First-principles data

1. Ge38Sb7AsI8 (R3, rhombohedral): HSEsol theoretical electronic band gap 1.75 eV
2. Hf15SiO32 (Im-3m, cubic): G0W0 with spin-orbit coupling theoretical electronic band gap 4.46 eV